Simulation summary

When Σ3 (111)[1-10] symmetric tilt grain boundary of CsCl-structured NiAl with substitutional Mn on Ni sites (solute concentration per unit boundary area: 1.76 nm⁻²) is calculated with DFT-r2SCAN (remark: not checked against measurements), the E<sub>seg</sub> at the most stable site vs. the same site type in bulk NiAl (negative if bound) is -0.41 eV.